Calculated properties

HSE06 predicts that a neutral H interstitial in Cd7HgSe7Te (space group Cm) (32-atom cell, from the pure elements) (remark: doubtful: it includes the strain energy of another functional's geometry) has a formation enthalpy of 1.69 eV.
HSE06 gives a Cd_Li center in AlLaLi2O4 (space group I-42m) (site fraction 1/8) a ΔE_sub of 4.98 eV.
HSE06 gives the (110) surface plane of Pd2TaZn (space group P4/mmm) (8.0 Å thick layer) a calculated band gap Eg of 0.00 eV.
r2SCAN gives the (010) surface plane of CaO6Sr5 (space group C2/m) (16.1 Å thick layer) a VBM depth below vacuum of 3.14 eV.
r2SCAN+D3(BJ)-ATM gives the (110) surface of AgZn4 (space group I4/m) (8.7 Å film) (remark: doubtful) an average DOS within approximately ±0.2 eV of the Fermi level of 0.263 states/eV per atom.
HSE06+D3(BJ) predicts that a Pd_Mo center in molybdenite (MoS2) (space group P63/mmc) (site fraction 1/18) has a calculated largest energy gap near the Fermi level of 0.300 eV and a calculated E_gap (HOMO-LUMO) of 0.179 eV.
PBEsol+D3 gives a Cd_Hg^× center in ordered Cd0.75Hg0.25Te (space group Pmm2) (32-atom supercell) a calculated largest energy gap near the Fermi level of 0.527 eV and a calculated E_gap (HOMO-LUMO) of 0.527 eV. Experimentally, Cd0.75Hg0.25Te (alloy, F-43m) has an optical gap of 1.15 eV (film, electrodeposited as x = 0.72, annealed at 300 C with Hg loss, optical absorption).
PBEsol predicts that the (101) surface plane of ordered Ta0.2Nb0.8Mn (space group P4/mmm) (11.9 Å thick layer) has a workfunction of 3.94 eV.
r2SCAN gives the (001) surface plane of CaGe6Ni4 (space group I-42m) (13.1 Å thick layer) a workfunction of 4.42 eV.
r2SCAN predicts that the (110) surface plane of AlInN4Sc2 (space group P4/mmm) (6.7 Å thick layer) has a CBM depth below vacuum of 3.31 eV.
HSE06 gives ordered Sn0.8Ge0.2Te (space group I4) a ΔHf of -0.22 eV/atom.
HISS predicts that TlTaSe3 (space group Pnma) has a calculated band gap Eg of 1.14 eV.